According to r²SCAN, Ga2Rh2ScLa in P-3m1 has an imaginary dielectric function ε2 (interband only) at 0.5 eV of 60, an imaginary dielectric function ε2 (interband only) at 0.75 eV of 43, an imaginary dielectric function ε2 (interband only) at 1 eV of 30, an imaginary dielectric function ε2 (interband only) at 1.25 eV of 25, an imaginary dielectric function ε2 (interband only) at 1.5 eV of 22 and an imaginary dielectric function ε2 (interband only) at 2 eV of 17.

At the r²SCAN level, Ga2Pt2ZrCa in P-3m1 shows a ħω_p (intraband, unscreened) of 4.45 eV, a lowest principal unscreened plasma frequency of 4.01 eV, a lowest plasmon energy of 13.42 eV, a solar absorptance at zero transmittance of 47 %, a luminous transmittance T_lum for a 10 nm thin film of 34 % and a spectral width of the indefinite-permittivity range of 0.00 eV.

According to r²SCAN+rVV10 shifted to the HSE06 gap, GaSr2AsTe5 in Cmc21 has a refractive index na at 589 nm of 6.15, a RI at 589 nm (along b) of 3.56 and a c-axis refractive index at 589 nm of 5.24.

According to r²SCAN+rVV10, Sr2CaLaS4 in P2/m has a spectral width of the indefinite-permittivity range of 0.00 eV and an average imaginary part of the interband relative permittivity (800–2500 nm) of 0.58.

At the r²SCAN level, ZrEr2S5 in Pnma shows an effective electron mass in the b direction of 0.51 m_e, an electron effective mass me* along the c direction of 1.1 m_e and a me* along a of 1.8 m_e.

According to r²SCAN, MgCa in Pm-3m has a ΔEf of -0.08 eV per atom.

According to r²SCAN, BeNa4P2 in R-3m has a conduction-band effective mass parallel to the ab plane of 0.24 m_e and an electron effective mass me* along the c direction of 0.34 m_e.

At the r²SCAN+rVV10 level, ordered Cs0.5K1.5NaBi in P3m1 shows a nearest-neighbour Na–Bi distance of 3.31 Å, a nearest-neighbour K–Bi distance of 3.69 Å, a distance between nearest potassium atoms of 3.70 Å, a nearest-neighbour K–Na distance of 3.70 Å and a nearest-neighbour Cs–K distance of 3.83 Å.

At the r²SCAN level, InDy3C in Pm-3m shows a principal EFG component Vzz at the In site of 0.00 ×10²¹ V/m² and a principal EFG component Vzz at the C site of 0.00 ×10²¹ V/m².

At the r²SCAN level, TiHfB3 in Cmcm shows a ⟨V_Bader⟩(Hf) of 11.2 Å3, a ⟨V_Bader⟩(Ti) of 10.1 Å3 and a ⟨V_Bader⟩(B) of 9.9 Å3.

At the r²SCAN level, AuAg4Pd in C2/m shows a ratio of absorption cross-section to particle volume for a small sphere suspended in water at wavelengths of 400 to 700 nm of 30 μm²/μm³ and a ratio of absorption cross-section to particle volume for a small sphere suspended in water at wavelengths of 700 to 1350 nm of 3.4 μm²/μm³.

According to r²SCAN, Au5HfSc4 in P4/mmm has a total magnetic moment per atom of 0.06 μB/atom.

At the r²SCAN level, RuZr3Sc3Te2 in P-62m shows a ΔEf of -0.69 eV per atom.

At the r²SCAN level, Sn2PdNiLa in P4/nmm shows a DOS at the Fermi level (SOC included) of 0.56 per eV per atom.

According to r²SCAN shifted to the HSE06 gap, Np3Tl2LiO12 in R-3m has a RI (long-wavelength limit) of 2.18, a high-frequency relative permittivity of 4.75, an optical constant n at 589 nm of 2.31, a double refraction at long wavelengths of 0.122, a birefringence at a wavelength of 589 nm of 0.219 and an absorption threshold for vertical transitions at α = 1 μm⁻¹ of 3.12 eV.

At the r²SCAN+U level, CrBiO4 in Cmmm shows an occupation n_6s per Bi atom of 1.0, an occupied Bi 6s band centre relative to the VBM of -10.07 eV, an occupation n_6p per Bi atom of 1.1, an occupied Bi 6p band centre relative to the VBM of -5.34 eV, an occupation n_3d per Cr atom of 4.0 and an occupied Cr 3d band centre relative to the VBM of -2.47 eV.